Computed values

formula & case & theory & remark & log10 of the uptake rate ratio of Ru(0001) to Si3N4 at 150 °C & log10 of the uptake rate ratio of Ru(0001) to Si3N4 at 250 °C & log10 of the uptake rate ratio of Ru(0001) to Si3N4 at 350 °C \\
\hline
bare Ru(0001) against amorphous Si3N4 having 4.3 NH2 and 4.3 NH sites per nm² & initial uptake of bis(ethylcyclopentadienyl)ruthenium after the inhibitor aniline (100 Pa; a full layer wherever it stays), precursor at 10 Pa & transition-state theory on r2SCAN+rVV10 (no better than guessing on published processes) & this method missed its lab check on sticking probabilities; first steps on ideal surfaces, not a film's selectivity; one patch of a glass that a learned potential made; the slab has a lower form; this approach missed its lab check on selectivity; uptake on Ru(0001) may be too high; uptake on Si3N4 is rough & 24.2 & 20.6 & 18.1 \\